Lithium substituting for silicon in orthorhombic Si$_{2}$CN$_{4}$ [Aea2] was studied in r2SCAN meta-GGA (remark: this charge state isn't settled), where its shortest Li–N bond length, q = -3 equals 1.97 Å and its Δr(Li) from the lattice site, q = -3 equals 0.23 Å. Lithium substituting for aluminum in monoclinic YAl$_{3}$N$_{4}$ [Cm] (an ordered alloy, on the 2a site with 4 N neighbours at a mean 1.95 Å) was studied in r2SCAN meta-GGA (remark: this charge state isn't settled), where its shortest Li–N bond length, q = +2 equals 1.97 Å, its Δr(Li) from the lattice site, q = +2 equals 0.71 Å, its shortest Li–N bond length, q = +1 equals 2.01 Å and its Δr(Li) from the lattice site, q = +1 equals 0.55 Å.